We ran PET-MAD-S 1.6 (machine-learned potential) on tetragonal Ag₄Zn₅Al (110) [P4/mmm, tetragonal] (3.9 Å thin film) and found that its surface energy is 1.0 J/m2.
When orthorhombic CaZnIn₄ (110) [Cmcm, orthorhombic] (4.3 Å thin film) is calculated with HSE06 (remark: doubtful: it includes the strain energy of another functional's geometry), the surface energy is 0.6 J/m2.
We ran WC on the (10-10) surface of Ti3Pd4In2 [P-3m1] (15.4 Å film) (remark: doubtful: it includes the strain energy of another functional's geometry) and found that its surface energy is 1.7 J/m2.
When tetragonal RaCrS₂ (100) [P4/nmm, tetragonal] (9.2 Å thin film) is calculated with HSE06 (remark: doubtful: it includes the strain energy of another functional's geometry), the surface energy is 0.6 J/m2.
When tetragonal Sr₄Mg₃Al (110) [P4/mmm, tetragonal] (11.4 Å thin film) is calculated with HSE06 (remark: doubtful: it includes the strain energy of another functional's geometry), the surface energy is 0.5 J/m2.
We ran HSE06 on monoclinic YSeO₃F (010) [P2₁/m, monoclinic] (3.5 Å thin film) and found that its surface energy is 0.5 J/m2.
We ran rigid-ion Morse (force field) on the (100) surface plane of triclinic magnesium titanate (MgTiO₃) [P1̄, triclinic] (5.0 Å thin film) and found that its surface energy is 0.7 J/m2.
When monoclinic NbWMo₂C₂ (001) [P2₁, monoclinic] (6.1 Å thin film) is calculated with SOGGA (remark: doubtful: it includes the strain energy of another functional's geometry), the surface energy is 3.7 J/m2.
We ran r2SCAN on orthorhombic Sc₇Rh₂Se₂ (010) [Imm2, orthorhombic] (21.0 Å thin film) and found that its surface energy is 1.9 J/m2.
When tetragonal Ru₄FeGa₅ (110) [P4/mmm, tetragonal] (8.4 Å thin film) is calculated with PET-OMat-S (machine-learned potential), the surface energy is 1.4 J/m2.
When the (11-20) surface of V2SiN2S2 [P-6m2] (4.5 Å film) is calculated with LDA (remark: doubtful: it includes the strain energy of another functional's geometry), the surface energy is 2.1 J/m2.
We ran BEEF-vdW on the (101) surface of RhSn2 [I4/mcm] (8.5 Å film) (remark: doubtful: it includes the strain energy of another functional's geometry) and found that its surface energy is 0.8 J/m2.
We ran HISS on tetragonal Cs₂TlVSe₄ (100) [I4̄2m, tetragonal] (8.4 Å thin film) (remark: doubtful: it includes the strain energy of another functional's geometry) and found that its surface energy is 0.1 J/m2.
When the (100) surface plane of tetragonal barium chromate (BaCrO₄) [I4₁/amd, tetragonal] (11.7 Å thin film) is calculated with PET-OMat-S (machine-learned potential), the surface energy is 0.2 J/m2.
We ran BEEF-vdW on orthorhombic TiMo₃ (100) [Cmmm, orthorhombic] (9.4 Å thin film) (remark: doubtful: it includes the strain energy of another functional's geometry) and found that its surface energy is 3.0 J/m2.
We ran HSE06 on tetragonal Sc₂PdSi₂ (100) [P4/mbm, tetragonal] (12.6 Å thin film) (remark: doubtful: it includes the strain energy of another functional's geometry) and found that its surface energy is 1.7 J/m2.